Calculated properties

compound	space group	case	method	result
In2AsP	P-4m2	-1.2% biaxial strain in the (001) plane	DFT-PBEsol	energy relative to the unstrained cell 1.993 meV/atom; mean in-plane stress, positive in tension -1.012 GPa
WReO6	P4/mmm	-3.6% biaxial strain in the (001) plane	SevenNet-0 (machine-learned potential)	energy relative to the unstrained cell 83.24 meV/atom; mean in-plane stress, positive in tension -29.29 GPa
CsKO	F-43m	+1.6% biaxial strain in the (111) plane, other dimensions held	DFT-PBE	energy relative to the unstrained cell 1.508 meV/atom; mean in-plane stress, positive in tension 0.636 GPa
trigonal GeBi3SbTe7	P3m1, trigonal	ε = +2.4% along [11-20], all other strain components zero	rev-vdW-DF2	energy relative to the unstrained cell 4.077 meV/atom; uniaxial stress, positive in tension 1.664 GPa
SrBiO2I	Cmcm	-1% biaxial strain in the (010) plane	DFT-PBE	energy relative to the unstrained cell 1.621 meV/atom; mean in-plane stress, positive in tension -1.093 GPa
cubic NbTl3Se4	I-43m, cubic	under biaxial strain of +2% in the (110) plane, other dimensions fixed	DFT-PBE	energy relative to the unstrained cell 2.863 meV/atom; mean in-plane stress, positive in tension 0.742 GPa
FeCoB	Pbcm	+0.75% uniaxial strain along [001]	MACE-MPA-0 (machine-learned potential)	energy relative to the unstrained cell 0.477 meV/atom; uniaxial stress, positive in tension 2.325 GPa
La2RuAlO6	I4/m	-0.5% biaxial strain in the (001) plane	SevenNet-0 (machine-learned potential)	energy relative to the unstrained cell 0.439 meV/atom; mean in-plane stress, positive in tension -1.231 GPa
α-SnO	-	under biaxial strain of +1.5% in the (001) plane, other dimensions fixed	PBE+D3(BJ)	energy relative to the unstrained cell 3.649 meV/atom; mean in-plane stress, positive in tension 2.476 GPa
cubic RbBr	Pm-3m, cubic	under biaxial strain of +2% in the (001) plane, other dimensions fixed	DFT (LDA)	energy relative to the unstrained cell 4.154 meV/atom; mean in-plane stress, positive in tension 1.020 GPa
hexagonal WS2	P6_3/mmc, hexagonal	+1% (0001) biaxial strain	CHGNet 0.3.0+D3(BJ) (machine-learned potential)	energy relative to the unstrained cell 2.442 meV/atom; mean in-plane stress, positive in tension 2.306 GPa
tetragonal ordered SrHf0.5Ti0.5O3	I4/m, tetragonal	+2% (110) biaxial strain	DFT-PBEsol	energy relative to the unstrained cell 11.37 meV/atom; mean in-plane stress, positive in tension 7.143 GPa